AlMg2B6 (P6/mmm) by r²SCAN → density 2.86 g/cm³, energy above competing phases 12 meV/atom, cohesive energy 5.08 eV/atom, states at Fermi level 0.16 per eV per atom
Ga2ZnTe4 (I-42m) by r²SCAN → density 5.54 g/cm³, energy above competing phases 8 meV/atom, cohesive energy 2.78 eV/atom [measured: Ga2ZnTe4 (phase not stated): density = 5.67 g/cm³ (defect chalcopyrite structure uncertain)]
BePtPd (P4/mmm) by r²SCAN → density 13.71 g/cm³, energy above competing phases 33 meV/atom, cohesive energy 5.05 eV/atom, states at Fermi level 0.42 per eV per atom
MgTiSb2O6 (R3m) by r²SCAN → density 5.14 g/cm³, energy above competing phases 98 meV/atom, cohesive energy 5.09 eV/atom
LiCuH2 (R-3m) by r²SCAN → density 4.06 g/cm³, energy above competing phases 147 meV/atom, cohesive energy 2.62 eV/atom
La2AcTl (P4/mmm) by r2SCAN+rVV10 → density 8.77 g/cm³, cohesive energy 3.95 eV/atom, states at Fermi level 1.051 per eV per atom
Ag2SiP2 (I-42d) by r2SCAN+rVV10 → density 5.61 g/cm³, energy above competing phases -8 meV/atom, cohesive energy 3.76 eV/atom
NaAsF6 (P312) by r²SCAN → density 3.30 g/cm³, energy above competing phases -181 meV/atom, cohesive energy 3.73 eV/atom